| crystal | symmetry | case | functional | remark | result | measured |
|---|---|---|---|---|---|---|
| Sr₄Ti₄O₁₁ | Pmm2 | N-on-O substitution (N_O) (site 1 of 5), 1 in 22 | r²SCAN | - | density of states within about 0.4 eV of the Fermi energy 0.229 states/eV per atom; spin polarisation of the electronic states near the Fermi level 18.61 %; net magnetic moment of the simulation cell (spin only) 2.756 μ_B; maximum site-projected spin moment 0.189 μ_B | - |
| Ga₃Bi₂SbSe₆Te₃ | P31m | - | LDA | - | density of states within about 0.4 eV of the Fermi energy 0.143 states/eV per atom | - |
| In3Al2N3As2 | Cm | - | r2SCAN+SOC | - | density of states within about 0.4 eV of the Fermi energy 0.046 states/eV per atom | - |
| Mn₃Si | Fm3̄m | - | r²SCAN | doubtful | density of states within about 0.4 eV of the Fermi energy 0.851 states/eV per atom | - |
| ordered Ba₀.₅Ca₀.₅Pd₅ | Pmmm | neutral vacant Pd site (Va_Pd) (site 4 of 5), 24-atom cell | BLYP | - | density of states within about 0.4 eV of the Fermi energy 0.878 states/eV per atom | - |
| SnSeTe | Pnma | Sb-on-Sn substitution (Sb_Sn), 1 in 8 | MS2 | - | density of states within about 0.4 eV of the Fermi energy 0.278 states/eV per atom | - |
| C15 TiCo2 | Fd-3m | Mn substituting for Co, 1 in 16 | r²SCAN | doubtful: the average over energy may be far from the value at the Fermi level itself, and can even change the other way | density of states within about 0.4 eV of the Fermi energy 1.288 states/eV per atom | - |
| MoRu₃Ni₄ | Cm | neutral vacant Ru site (Va_Ru) (next to 3 Mo, 3 Ni and 6 Ru), 24-atom cell | HSE | - | density of states within about 0.4 eV of the Fermi energy 0.756 states/eV per atom | - |
| Ca₂IrPt₃Si₄ | C222 | Zr-on-Ca substitution (Zr_Ca), 1 in 6 | vdW-DF-C09 | - | density of states within about 0.4 eV of the Fermi energy 0.380 states/eV per atom | - |
| Pd₁₅AuIn₄ | P4/mmm | neutral vacant Pd site (Va_Pd) (site 1 of 6), 40-atom cell | GGA-PBEsol | - | density of states within about 0.4 eV of the Fermi energy 0.789 states/eV per atom | - |
| Y₆NiSb₂ | P6̄2m | - | HISS | - | density of states within about 0.4 eV of the Fermi energy 0.490 states/eV per atom; spin polarisation of the electronic states near the Fermi level 10.56 %; maximum site-projected spin moment 0.466 μ_B | - |
| Hf3Zr3Ti2N8 | Cm | neutral Zr vacancy (site 2 of 3), 48-atom cell | v2-sregTM | - | density of states within about 0.4 eV of the Fermi energy 0.325 states/eV per atom | - |
| TiS | P6̄m2 | I-on-S substitution (I_S), 1 in 27 | HSE12s | - | density of states within about 0.4 eV of the Fermi energy 0.170 states/eV per atom | - |
| Ti₂RuAl₃ | P6₃/mmc | neutral H interstitial (Hᵢ), 36-atom cell | rev-vdW-DF2 | - | density of states within about 0.4 eV of the Fermi energy 0.898 states/eV per atom | - |
| Ti₂As | P31m | - | GGA-PBEsol | - | density of states within about 0.4 eV of the Fermi energy 0.974 states/eV per atom | - |
| CoPt₃ | Pm3̄m | - | r²SCAN | - | density of states within about 0.4 eV of the Fermi energy 0.784 states/eV per atom; spin polarisation of the electronic states near the Fermi level -20.11 %; maximum site-projected spin moment 2.221 μ_B | ordered moment = 1.64 μB (Cu3Au type, for Co, atomically ordered) |
| Mg₆YAg₄ | P6̄m2 | Au-on-Mg substitution (Au_Mg) (4-fold site), 1 in 18 | GAM | - | density of states within about 0.4 eV of the Fermi energy 0.428 states/eV per atom | - |
| WMoSiGe₃ | Cm | neutral vacant W site (Va_W), 36-atom cell | AM05 | - | density of states within about 0.4 eV of the Fermi energy 0.201 states/eV per atom | - |
| CaMgAgGa | F-43m | Cd substituting for Ag, 1 in 8 | GGA-PBEsol | - | density of states within about 0.4 eV of the Fermi energy 0.413 states/eV per atom | - |
| ScInAl | P6̄m2 | neutral vacant Al site (Va_Al), 36-atom cell | TM | - | density of states within about 0.4 eV of the Fermi energy 0.481 states/eV per atom | - |
| ScZrPd₄Ga₂ | P6̄m2 | Au-on-Pd substitution (Au_Pd) (next to 3 Ga, 4 Pd, 3 Sc and 1 Zr), 1 in 16 | GGA-PBEsol | - | density of states within about 0.4 eV of the Fermi energy 0.549 states/eV per atom | - |
| MgLaRh₄ | F4̄3m | neutral vacant La site (Va_La), 24-atom cell | r²SCAN | - | density of states within about 0.4 eV of the Fermi energy 1.005 states/eV per atom | - |
| ZnMnAsO | P4/nmm | neutral As-on-Mn antisite (As_Mn), 32-atom cell | HSE | - | density of states within about 0.4 eV of the Fermi energy 0.200 states/eV per atom; spin polarisation of the electronic states near the Fermi level 24.77 %; net magnetic moment of the simulation cell (spin only) 5.972 μ_B; maximum site-projected spin moment 4.268 μ_B | - |
| V6IrNi | Pm-3 | Au substituting for Ir, 1 in 4 | r²SCAN | - | density of states within about 0.4 eV of the Fermi energy 1.054 states/eV per atom | - |